Formula	Symmetry	Functional	Remark	Mixing energy relative to Po and Se in the Pm3̄m structure [meV/atom]
PoSe	P4/mmm	DFT-r2SCAN	doubtful: the cell and its end members may not have kept one structure	-56.32
PoSe3	Im-3m	DFT-HSE06	doubtful	13.99
Po₃Se	Im3̄m	DFT-HSE06	doubtful	23.03